With WC, we obtain for FeRh2Al3(101) (P4/mmm, no. 123) (8.3-Å-thick slab) a magnetization M of 0.17 μB per atom.